| formula | case | method | remark | quadrupole interaction constant C_Q of the ⁷¹Ga nucleus [MHz] |
|---|---|---|---|---|
| amorphous InGaZnO$_4$ | Ga atom (bonded to 4 O; 3.01 Å from the defect) at interstitial H (charge -1; as H on metal; nearest metals Zn at 1.7 Å, Zn at 1.8 Å, Ga at 3.0 Å, Ga at 3.0 Å and Zn at 3.2 Å) | HSE06 on r2SCAN geometries | such values missed their lab check; a learned potential made the glass; usually not the lowest form at this charge | -23.9 |